crystal  symmetry  case  method  remark  result
CsRbMnCl$_{4}$Br$_{2}$  I$\bar{4}$m2  -  revTPSS  doubtful: it includes the strain energy of another functional's geometry  formation energy per atom -1.43 eV atom⁻¹
Zn$_{2}$TiSe$_{4}$  I$\bar{4}$2m  -  HSE06  -  computed electronic band gap 1.87 eV
W16AgAu  C2/m  -  EAM (force field)  -  frequency of the lowest Γ-point optical mode (negative values denote imaginary frequencies) 88.97 1/cm
Cu3VSSe3  R3m  -  HSE06  -  computed electronic band gap 1.77 eV
MgIn2S4  P63mc  +1% uniaxial strain along [1-100]  r2SCAN+D3(BJ)  -  energy relative to the unstrained structure 0.421 meV/atom; σ (uniaxial, tension positive) 0.577 GPa
Rb2UBr6  Fm-3m  -  HLE17  -  net spin moment 0.22 μB/atom
MgZrO$_{3}$  R$\bar{3}$c  -  r²SCAN  -  volume 12.1 Å^3/atom
Ti$_{2}$SnPtS$_{8}$  P3m1  -1.6% equibiaxial strain in (0001)  GW (G₀W₀@HSE06)  -  computed direct band gap 1.575 eV
VRhCoPt  Pmmm  -  r²SCAN  doubtful  net spin moment 0.19 μB/atom
ordered Ga$_{0.5}$Al$_{0.5}$Te  P$\bar{6}$m2  -  LDA  -  formation energy per atom -0.32 eV atom⁻¹
In$_{2}$BSbAs$_{2}$  Imm2  [100] axis strained by +1%, remaining dimensions unchanged  r²SCAN  -  computed electronic band gap 0.00 eV
TaV2C2  R-3m  -  BEEF-vdW  doubtful: it includes the strain energy of another functional's geometry  formation energy per atom -0.53 eV atom⁻¹
ZrRuCoGe  F-43m  -  HSEsol  -  electronic DOS in a window of about ±0.2 eV centered on the Fermi energy 0.240 states/eV per atom; spin polarization P close to the Fermi level 99.43 %; maximum site-projected spin moment 1.491 Bohr magnetons
NbRuCo$_{4}$  F$\bar{4}$3m  -0.75% equibiaxial strain in (111)  PBEsol  -  net spin moment 0.94 μB/atom
HfTi$_{2}$Ta$_{2}$N$_{5}$  R$\bar{3}$m  in the HfTi$_{2}$Mo$_{2}$N$_{5}$ lattice  HSE06  -  computed electronic band gap 0.00 eV
La$_{2}$ScNi$_{9}$  R$\bar{3}$m  -  SevenNet-0 (machine-learned potential)  -  volume 14.6 Å^3/atom